When Bi_As (site 4 of 4) in triclinic As4Zr7 in P-1, No. 2 (1 of 16 replaced) is calculated with DFT (PBEsol), the electronic density of states near the Fermi level (within about 0.4 eV) is 0.701 states/eV per atom.
When triclinic Hf2N7OTaZr5 in P1, No. 1 (pair arrangement: intermediate) is calculated with DFT (r2SCAN), the electronic density of states near the Fermi level (within about 0.4 eV) is 0.302 states/eV per atom.
When monoclinic titanium disilicide in C2/c, No. 15 is calculated with WC, the electronic density of states near the Fermi level (within about 0.4 eV) is 0.291 states/eV per atom.
When Ni11AsSi4 in P4/mmm (middle pair) is calculated with DFT (PBEsol), the electronic density of states near the Fermi level (within about 0.4 eV) is 0.657 states/eV per atom and the pair interaction energy E_int (negative values indicate attraction) is 0.200 eV.